TaPtSi in Pnma / PET-OMat-S (machine-learned potential) / bulk elastic modulus 219 GPa
PtHg4Cu3 in Pmmm / vdW-DF-cx / N(E) within ~0.2 eV of EF 0.285 states/eV per atom
Ti4CrFe3 in P4/mmm, #123 / PBEsol / atomic volume 12.7 A^3/atom
LuOH in F-43m, #216 / MACE-MPA-0 (machine-learned potential) / bulk elastic modulus 136 GPa
Zn6N in P-31m / LDA / N(E) within ~0.2 eV of EF 0.289 states/eV per atom
Ti2WGa2 in P4/mbm, #127 / r2SCAN / E_f -0.36 eV atom⁻¹
NbTa5Mo6 in Immm, #71 / r2SCAN / density 13.09 g/cm³ / mean nearest-neighbour distance 2.782 Å / unit-cell parameter a 4.547 Å / unit-cell parameter b 6.429 Å / c lattice constant 13.66 Å / ⟨d⟩ from the Ta site to its 8 NNs 2.786 Å
CrWB4 in P6/mmm, #191 / MS-PBEl (remark: doubtful) / atomic volume 8.4 A^3/atom
CoNi7Si2Ge2 in Pm, #6, -2% biaxial strain in the (010) plane / PBEsol / theoretical energy band gap 0.00 eV
Y3Ag4Al2 in C2/m, #12 / LDA / N(E) within ~0.2 eV of EF 0.646 states/eV per atom
Cr3HfCN3 in P4/mmm / r2SCAN / N(E) within ~0.2 eV of EF 0.201 states/eV per atom / spin polarization near EF 40.32 % / largest on-site spin moment 2.678 Bohr magnetons
Y2Sc2BiS3 in Cmmm, #65 / HSE06 / lowest ω_opt(Γ) (< 0 if imaginary) 69.13 1/cm